First-principles data

Erbium on the aluminum site in AlGa2In3As6 (Pm) (1 of 4 replaced) was studied in PBE0, where its calculated largest energy gap near the Fermi level equals 1.363 eV, its calculated HOMO-LUMO gap equals 1.363 eV, its net μ_spin per cell equals 3 μB and its maximum atom-resolved spin moment equals 2.977 μB. Within PBEsol, Pt4Rh3Ru2 (C2/m) is found to have a volume of 14.1 Å^3/atom. Within PET-OMAD-S (machine-learned potential), Pt5Sn (Cmmm) is found to have a lowest Γ-point phonon frequency excluding acoustic modes (imaginary reported as negative) of 88.44 1/cm. Within PBEsol, a neutral nitrogen monovacancy in ZnHf4N2S (P-6m2) (32 atoms per supercell, pure elements as reference) is found to have a defect formation energy of 4.22 eV.